DFT results

compound	symmetry	case	functional	result
Zr2PbC	P63/mmc	-	r²SCAN	ΔE_f -0.8 eV/atom
monoclinic Y₂(SeO₃)₂(SeO₄)	C2/c, no. 15	-	derived from DFT (r²SCAN)	energy gap E_g of the r²SCAN calculation used as input to G₀W₀ 4.05 eV
rhombohedral hafnium titanium nitride Hf₃TiN₄	R3̄m, no. 166	-	PBEsol+DMFT at 600 K	proportion of states on the magnetic ions at the poorer edge of the DMFT band gap, defined as 0 if the gap is absent or set by a broad band 0.00 %
orthorhombic Ti₃Co₅ intermetallic	Cmmm, no. 65	-	PBEsol+DMFT at 600 K with a fixed double counting, paramagnetic	paramagnetic DMFT band gap 0.0 eV; ratio of the DMFT effective mass to the band mass 2.00; electronic specific heat coefficient γ per formula unit from dynamical mean-field theory 52.0 mJ/(mol K²); largest equal-time local moment ⟨m_z²⟩^(1/2) from dynamical mean-field theory (DMFT) 1.61 μ_B; largest screened local moment along one axis from paramagnetic DMFT 0.91 μ_B
orthorhombic titanium tin oxide Ti₃SnO	Cmcm, no. 63	j: 0.0, double counting: fixed, bands: r2scan, kelvin: 600	r²SCAN+DMFT at 600 K with J = 0 eV and a fixed double counting, paramagnetic	paramagnetic DMFT band gap 0.0 eV; ratio of the DMFT effective mass to the band mass 1.20; electronic specific heat coefficient γ per formula unit from dynamical mean-field theory 9.2 mJ/(mol K²); largest screened local moment along one axis from paramagnetic DMFT 0.11 μ_B; largest equal-time local moment ⟨m_z²⟩^(1/2) from dynamical mean-field theory (DMFT) 1.465 μ_B
monoclinic nickel palladium germanide NiPdGe₂	P2₁/m, no. 11	-	r²SCAN	compression modulus 144 GPa
rhombohedral MnGaAl₃ intermetallic	R3̄m, no. 166	-	r²SCAN	computed band gap 0.0 eV
tetragonal holmium platinum silicide HoPt₅Si	P4/mmm, no. 123	(1 1 3) surface	r²SCAN	γ_surf 1.9 J m⁻²